{"formula": "LiNbO3-type ZnTiO3", "sg": "R3c", "xc": "r2SCAN+rVV10", "net magnetization [μB per atom]": 0.00}
{"formula": "Rb2Te2", "sg": "#55", "xc": "r2SCAN+rVV10", "remark": "without LO-TO splitting", "highest Γ-point phonon frequency [1/cm]": 165}